Calculated properties

We ran r²SCAN shifted to the HSE06 gap on Rb₃Sr₂PtO₆ (space group C2/m, No. 12) and found that its optical absorption coefficient for vertical transitions at a wavelength of 589 nm is 1.6 per μm.
When KNiNpS₃ (space group Cmcm, No. 63) is calculated with r²SCAN shifted to the HSE06 gap, the optical absorption coefficient for vertical transitions at a wavelength of 589 nm is 18 per μm.
When NaMnTiS₃ (space group P-1, No. 2) is calculated with r²SCAN shifted to the HSE06 gap, the optical absorption coefficient for vertical transitions at a wavelength of 589 nm is 11 per μm.
We ran r²SCAN shifted to the HSE06 gap on Ba₃YPtRuO₉ (space group C2/m, No. 12) and found that its optical absorption coefficient for vertical transitions at a wavelength of 589 nm is 9.2 per μm.
When Fe7O4(PO4)4 (space group P-1) is calculated with r²SCAN+U shifted to the HSE06 gap, the optical absorption coefficient for vertical transitions at a wavelength of 589 nm is 2.2 per μm.
When PbCrPa₂O₈ (space group Cmmm, No. 65) is calculated with r²SCAN shifted to the HSE06 gap, the optical absorption coefficient for vertical transitions at a wavelength of 589 nm is 9.3 per μm.
We ran r²SCAN+rVV10 shifted to the HSE06 gap on AgPtH₂Cl₈ (space group C2/m, No. 12) and found that its optical absorption coefficient for vertical transitions at a wavelength of 589 nm is 6.1 per μm.
When La₄MgTi₃O₁₂ (space group P-1, No. 2) is calculated with r²SCAN+U shifted to the HSE06 gap, the optical absorption coefficient for vertical transitions at a wavelength of 589 nm is 5.4 per μm.
When RbSnH (space group P2₁/m, No. 11) is calculated with r²SCAN+rVV10 shifted to the HSE06 gap, the optical absorption coefficient for vertical transitions at a wavelength of 589 nm is 22 per μm.
We ran r²SCAN+U shifted to the HSE06 gap on Fe₁₇O₁₈ (space group P-1, No. 2) and found that its optical absorption coefficient for vertical transitions at a wavelength of 589 nm is 5.2 per μm.
We ran r²SCAN+U+rVV10 shifted to the HSE06 gap on Cs2CdCrBr6 (space group I4/mmm) and found that its optical absorption coefficient for vertical transitions at a wavelength of 589 nm is 4.4 per μm.
When SnSbS₂Cl (space group P2₁/m, No. 11) is calculated with r²SCAN+rVV10 shifted to the HSE06 gap, the optical absorption coefficient for vertical transitions at a wavelength of 589 nm is 14 per μm.
When Y(SeO₃)₂ (space group P2₁/c, No. 14) is calculated with r²SCAN shifted to the HSE06 gap, the optical absorption coefficient for vertical transitions at a wavelength of 589 nm is 16 per μm.
We ran r²SCAN+U shifted to the HSE06 gap on PbMoP2O8 (space group C2/c) and found that its optical absorption coefficient for vertical transitions at a wavelength of 589 nm is 12 per μm.
When AgRuBrCl₆ (space group P1, No. 1) is calculated with r²SCAN+rVV10 shifted to the HSE06 gap, the optical absorption coefficient for vertical transitions at a wavelength of 589 nm is 12 per μm and the ideal solar cell efficiency for a 0.5 μm thick absorber with direct absorption only is 28.5 %.
When BaYMnTe₄ (space group P2₁/m, No. 11) is calculated with r²SCAN+rVV10 shifted to the HSE06 gap, the optical absorption coefficient for vertical transitions at a wavelength of 589 nm is 14 per μm.
When K₆PaO₆ (space group R-3, No. 148) is calculated with r²SCAN shifted to the HSE06 gap, the optical absorption coefficient for vertical transitions at a wavelength of 589 nm is 13 per μm.
When AgPuH₂Cl₈ (space group P-1, No. 2) is calculated with r²SCAN+rVV10 shifted to the HSE06 gap, the optical absorption coefficient for vertical transitions at a wavelength of 589 nm is 2.6 per μm.
We ran r²SCAN shifted to the HSE06 gap on Rb₃AuSi₄ (space group Pmmn, No. 59) and found that its optical absorption coefficient for vertical transitions at a wavelength of 589 nm is 23 per μm.
When CrH₂Cl₆ (space group C2/c, No. 15) is calculated with r²SCAN+U+rVV10 shifted to the HSE06 gap, the optical absorption coefficient for vertical transitions at a wavelength of 589 nm is 8.3 per μm.
When LiNpSe₂ (space group R-3m, No. 166) is calculated with r²SCAN shifted to the HSE06 gap, the optical absorption coefficient for vertical transitions at a wavelength of 589 nm is 20 per μm.
We ran r²SCAN+U shifted to the HSE06 gap on TlIn2WF8 (space group C2/m) and found that its optical absorption coefficient for vertical transitions at a wavelength of 589 nm is 5.7 per μm.
We ran r²SCAN+rVV10 shifted to the HSE06 gap on NaNpSe₂ (space group R-3m, No. 166) and found that its optical absorption coefficient for vertical transitions at a wavelength of 589 nm is 18 per μm.
We ran r²SCAN+rVV10 shifted to the HSE06 gap on NdSmGeBr₂ (space group P3m1, No. 156) (remark: 4f levels left out) and found that its optical absorption coefficient for vertical transitions at a wavelength of 589 nm is 33 per μm and its ideal solar cell efficiency for a 0.5 μm thick absorber with direct absorption only is 8.6 %.
We ran r²SCAN+U shifted to the HSE06 gap on BaFeCr₂O₈ (space group P-1, No. 2) and found that its optical absorption coefficient for vertical transitions at a wavelength of 589 nm is 4.9 per μm.
We ran r²SCAN+rVV10 shifted to the HSE06 gap on C₂₂H₁₂N₄ (space group P-1, No. 2) and found that its optical absorption coefficient for vertical transitions at a wavelength of 589 nm is 40 per μm.
We ran r²SCAN+U shifted to the HSE06 gap on CaMoSiO₅ (space group C2/c, No. 15) and found that its optical absorption coefficient for vertical transitions at a wavelength of 589 nm is 9.3 per μm.
We ran r²SCAN+U shifted to the HSE06 gap on TiTa₂O₆ (space group P4₂/mnm, No. 136) and found that its optical absorption coefficient for vertical transitions at a wavelength of 589 nm is 26 per μm and its ideal solar cell efficiency for a 0.5 μm thick absorber with direct absorption only is 30.8 %.
We ran r²SCAN+rVV10 shifted to the HSE06 gap on C₃₂H₂₂O₂ (space group P-1, No. 2) and found that its optical absorption coefficient for vertical transitions at a wavelength of 589 nm is 6.3 per μm and its ideal solar cell efficiency for a 0.5 μm thick absorber with direct absorption only is 19.7 %.
When Na₄CuAuP₂ (space group C2/m, No. 12) is calculated with r²SCAN shifted to the HSE06 gap, the optical absorption coefficient for vertical transitions at a wavelength of 589 nm is 27 per μm.
When V₃Si₂O₈ (space group Pc, No. 7) is calculated with r²SCAN+U shifted to the HSE06 gap, the optical absorption coefficient for vertical transitions at a wavelength of 589 nm is 60 per μm.
When PuP₂IO₈ (space group C2/m, No. 12) is calculated with r²SCAN shifted to the HSE06 gap, the optical absorption coefficient for vertical transitions at a wavelength of 589 nm is 4.1 per μm.